First-principles data

Formula & System & Theory & Remark & Result \\
\hline
vacuum-separated HfO2 (110) slab containing 8 cation layers and constructed from the monoclinic structure (space group P21/c) & 2 F in place of one O, substitution density 3 per 38 Å² on each surface & r2SCAN+rVV10 & not checked against measurements & γ_surf (mean of both faces, relative to the crystal and free HF and H2O at 0 K) -0.66 J/m2; formation energy relative to bulk monoclinic P21/c and gas-phase HF and H2O at 0 K -196.2 meV per cation; formation energy of the F-substituted slab from the clean slab and HF with loss of H2O, per O replaced by 2 F (negative if favourable) -2.021 eV; magnitude of the vacuum-level step across the film 0.00 eV; IP − IP_bare (each from the bulk valence band edge and averaged over both faces) 3.74 eV \\
isolated slab with 6 metal-atom layers built from bulk ferroelectric Pca21 Hf0.5Zr0.5O2 in the (001) orientation & [001] polar axis, Hf and Zr on alternating atomic planes, adsorption of 4 H2O per face plus transfer of 1 H⁺ from the positive to the negative face in each 26 Å² cell & one-shot HSE06 on r2SCAN+rVV10 orbitals and geometries & not checked against measurements & γ_surf (mean of both faces, relative to the crystal and free H2O at 0 K) -0.72 J/m2; energy with respect to the bulk monoclinic (P21/c) phase and isolated H2O at 0 K -130.7 meV per cation; energy of the uncleaved crystal above the bulk monoclinic phase (space group P21/c) 66.7 meV per cation \\
isolated slab with 5 metal-atom layers built from bulk ferroelectric Pca21 ZrO2 in the (111) orientation & 1 O²⁻ relocated to the positive face from the negative face for every 92 Å², 1 by 2 surface cell, polar direction parallel to c & LDA on r2SCAN+rVV10 geometries & not checked against measurements & γ_surf (mean of both faces) 1.46 J/m2; energy difference E − E_m (m: bulk monoclinic P21/c phase) 457.0 meV per cation; energy of the uncleaved crystal above the bulk monoclinic phase (space group P21/c) 40.1 meV per cation; surface charge-pair formation energy E_f with respect to the clean film (per pair, negative when favoured) -0.848 eV; vacuum level of the positively polarized surface relative to the negatively polarized surface 0.25 eV \\
a free-standing (100) film of 6 cation layers cut from brookite (Pbca) TiO2 & indexed on a 9.2 × 5.4 × 5.1 Å cell, with 3 HF taken up on each face per 28 Å² cell & LDA on r2SCAN+rVV10 geometries & not checked against measurements & γ_surf (mean of both faces, relative to the crystal and free HF at 0 K) -1.40 J/m2; adsorption energy per HF relative to the bare film (negative if favorable) -1.511 eV \\